DFT results

cubic MnLiTe₂ (Fd-3m) by r²SCAN -> bulk modulus B_0 39 GPa
tetragonal Cu₃CaO₄ (P4/mmm) by r2SCAN+U+rVV10 -> bulk modulus B_0 118 GPa
wurtzite-derived CdGeN₂ by r²SCAN -> bulk modulus B_0 163 GPa
tetragonal Th₂Se₃ (P4₂/nmc) by r²SCAN -> bulk modulus B_0 89 GPa
rhombohedral AlCu₃O₆ (R3) by r²SCAN -> bulk modulus B_0 216 GPa
Fe3Ni2Cu3 (P4mm) by r²SCAN -> bulk modulus B_0 174 GPa
triclinic WTiO₄ (P-1), nonmagnetic calculation by r²SCAN -> bulk modulus B_0 233 GPa
Ba2VP4 (I-42d) by r²SCAN -> bulk modulus B_0 43 GPa
hexagonal ScHS (P-6m2) by r2SCAN+rVV10 -> bulk modulus B_0 115 GPa
monoclinic P₂O₅ (P2₁/m) by r2SCAN+rVV10 -> bulk modulus B_0 34 GPa [experimental value: P2O5 (amorphous): bulk modulus 24.8 GPa (293 K)]
cubic CdCu₂O₄ (Fd-3m) by r2SCAN+U -> bulk modulus B_0 164 GPa
tetragonal Sn₂NiTi₅ (I4/mcm) by PBEsol -> bulk modulus B_0 125 GPa